First-principles data

compound; space group; system; functional; result
Y2SrF8; C2; (0 0 1) surface plane, 10.3 Å film; r2SCAN; surface energy γ 0.62 J m-2
FePdNi3; P-1; -; HSE06; "density of states within about 0.2 eV of the Fermi energy 0.292 states/eV per atom; degree of spin polarisation around E_F -27.73 %; largest atomic spin magnetic moment 3.478 μ_B"